Simulation summary

Ag$_3$PSe$_4$ (space group Pmn2$_1$, No. 31) by r2SCAN => elastic stiffness C44 12.2 GPa, elastic stiffness C55 10.8 GPa, elastic stiffness C66 9.2 GPa
ZnNdCsTe$_3$ (space group Cmcm, No. 63), at T = 300 K by r2SCAN+rVV10 => median group speed of heat-carrying modes in the direction of best heat conduction 1.2 km/s, median lifetime of phonons carrying heat along the best-conducting direction 9.9 ps
GeSb$_4$S$_7$ (space group P2$_1$/m, No. 11), holes by HSE06 + SOC => Seebeck coefficient at 600 K and a carrier concentration of 1e+18 cm⁻³ 632 uV/K, Seebeck coefficient at 600 K and a carrier concentration of 1e+19 cm⁻³ 434 uV/K, Seebeck coefficient at 600 K and a carrier concentration of 1e+20 cm⁻³ 244 uV/K, Seebeck coefficient at 600 K and a carrier concentration of 1e+21 cm⁻³ 86 uV/K
Pr$_2$O$_2$CN$_2$ (space group P$\bar{3}$m1, No. 164) by r2SCAN => highest longitudinal-optic (LO) polar mode frequency 2199 cm^-1
BaCaFe$_{4}$O$_{7}$ (space group No. 9) by r2SCAN+U => Ba RMS displacement per axis at 298 K 0.129 Å, Ca RMS displacement per axis at 298 K 0.090 Å, Fe RMS displacement per axis at 298 K 0.095 Å, O RMS displacement per axis at 298 K 0.120 Å
Cu6GeNbS8 (space group P63mc) by r2SCAN => phonon free energy F$_{ph}$(50 K) 38 meV per atom, phonon free energy F$_{ph}$(100 K) 35 meV per atom, phonon free energy F$_{ph}$(200 K) 19 meV per atom, phonon free energy F$_{ph}$(298 K) -8 meV per atom, phonon free energy F$_{ph}$(600 K) -130 meV per atom, phonon free energy F$_{ph}$(1000 K) -352 meV per atom
Mg3VO4 (space group Cmmm) by PBEsol+U => static dielectric constant ε$_0$ 10.0
α-tungsten(VI) oxide (space group P4/ncc, No. 130) by r2SCAN => bulk modulus (K) 76 GPa [expt.: WO3 (P21/c): bulk modulus 27 GPa]